Simulation summary

r2SCAN+rVV10 with HSE06 band edges predicts that Fm-3m NaBr(100) on R-3m Tl2O(0001) has a valence offset (film less substrate) of -1.82 eV and a conduction offset (film less substrate) of 2.55 eV.
DFT-r2SCAN gives rhombohedral Zr2W3Re (space group R-3m) a volume of 18 Å³/atom.
r2SCAN+rVV10 gives a tetragonal FePt(001)/cubic ZnS(100) junction, lattice match 2 a shortest distance across of 2.34 Å and an interface dipole of -1.90 eV.
HSE06+SOC gives the Ge–ZnSe heterointerface, coherently strained to (110)-oriented GaAs a hole barrier from the first layer into the second of 1.55 eV, a calculated first layer's gap of 0.711 eV and a calculated second layer's gap of 2.32 eV. In the lab, the interface of Ge with ZnSe shows a valence band offset of 1.44 eV (Ge's edge is the higher, Ge overlayer on cleaved ZnSe, photoemission).
DFT-r2SCAN gives hexagonal PrIr3Ga2 (space group P6/mmm) a density of 13.55 g/cm³, an energy above competing phases of -42 meV/atom and a states at Fermi level of 0.53 per eV per atom.
r2SCAN+rVV10 with HSE06 band edges gives TiO2(101) [P42/mnm]/orthorhombic SrSi6N8(010), lattice match 3 a valence offset (film less substrate) of -1.18 eV and a conduction offset (film less substrate) of -2.25 eV.
r2SCAN+rVV10 with HSE06 band edges predicts that I4/mmm In(001) on P21/c HfO2(10-1), fit 4 (remark: this method failed a lab check: a barrier's change between two metals on one substrate) has an electron barrier of 1.88 eV and a hole barrier of 3.79 eV.
r2SCAN+rVV10 predicts that a cubic ZnS(110)/cubic Gd2O3(110) junction has a work of separation of 1.46 J/m², a shortest distance across of 1.93 Å and an interface dipole of 2.66 eV.
DFT-r2SCAN predicts that orthorhombic Ta2Ni2RuSi (space group Cmcm) has a mass that the first step takes up as Al of 2.2 %.
HSE06+SOC predicts that the GaSb–Al0.9375In0.0625As heterointerface, coherently strained to (001)-oriented In0.55Ga0.45As has an electron barrier from the first layer into the second of -0.244 eV, a hole barrier from the first layer into the second of 1.25 eV, a calculated first layer's gap of 0.650 eV and a calculated second layer's gap of 1.65 eV.
r2SCAN+rVV10 gives a cubic BaZrO3(100)/cubic GeTe(100) junction a work of separation of 0.599 J/m², a shortest distance across of 3.17 Å and an interface dipole of 0.399 eV.
r2SCAN+rVV10 predicts that a cubic HfIr3(111)/4H SiC(11-20) junction (remark: this method failed a lab check: work of separation) has a work of separation of 4.27 J/m².